Formula & Symmetry & System & Theory & ⟨d(Be–As)⟩ (defect Be, 3 neighbors, 64-site cell, 1 k-point) [Å] & ⟨d(Si–As)⟩ (defect Si, 4 neighbors, 64-site cell, 1 k-point) [Å] & Total spin moment m$_{spin}$ [μB] \\
\hline
CuAu-I ordered In$_{0.5}$Ga$_{0.5}$As & P$\bar{4}$m2, No. 115 & $\mathrm{Be_{Ga}}$–$\mathrm{Si_{In}}$, In and Ga layered alternately on (001) planes (idealized ordering of a mostly random alloy), defect charge 0, C1 symmetry & r2SCAN meta-GGA & 2.322 & 2.424 & 0 \\